DFT results

formula; space group; functional; lowest formation energy of an A_B + B_A antisite defect pair [eV]
Bi1 La1 O1 Se2; R3̄m; r2SCAN+rVV10; 1.69